Calculated properties

Calculations on Cd4Se2STe in Amm2, #38 with PET-OMat-S (machine-learned potential) yield a bulk modulus of 43 GPa.
Calculations on ScAl3N4 in Pm-3m, #221 with MACE-MPA-0 (machine-learned potential) yield a bulk modulus of 222 GPa.
Calculations on CoCu3Sn4 in P-3m1, #164 with SevenNet-l3i5 (machine-learned potential) yield a bulk modulus of 91 GPa.
With PBE, we obtain for BaSrF4 in R-3m, #166 a bulk modulus of 59 GPa.
With PBEsol, we obtain for CuNiZn2S8 in P-1, #2 a bulk modulus of 101 GPa.
With PET-OMAD-S (machine-learned potential), we obtain for SnGeC2 in R3m, #160 a bulk modulus of 148 GPa.
With PBE+D3(BJ), we obtain for Sb3AsP4 in P1, #1 a bulk modulus of 35 GPa.
Calculations on TiNbN2 in P-6m2, #187 with MACE-MPA-0 (machine-learned potential) yield a bulk modulus of 289 GPa.